{"compound": "Mg4Zn4TeSe7", "space_group": "Pm", "method": "PBE", "average nearest-neighbor distance around Se (CN = 4) [angstrom]": 2.552, "average nearest-neighbor distance around Te (CN = 4) [angstrom]": 2.695}